Calculated properties

crystal & space group & system & method & remark & isotropic hyperfine coupling constant of ¹⁷⁷Hf [MHz] & ¹⁷⁷Hf anisotropic hyperfine parameter b (A∥ = a + 2b) [MHz] \\
\hline
monoclinic HfO2 & P21/c, no. 14 & defect pair of a C-on-O substitution and a C-on-O substitution, charge -1, spin 1/2, on the O site with 4 Hf at a mean 2.20 Å and the O site with 3 Hf at a mean 2.08 Å, about C1 symmetry, nucleus: Hf with 6 O at 2.07 to 2.27 Å and 1 C at 2.35 Å, 3.7 Å from the atom with the most spin & DD-PBE0 on HSE06 geometries & hardly checked against measurements for such a metal; the orbital term is left out, and may be large; the isotropic part lacks core polarization & 21.1 & 4.27 \\